Calculated properties

RuMn₄Ta in F4̄3m, No. 216, biaxial ε_∥ = -1%, (111) plane; HSE06; lowest optical phonon at the zone centre (negative if imaginary) 154.8 cm⁻¹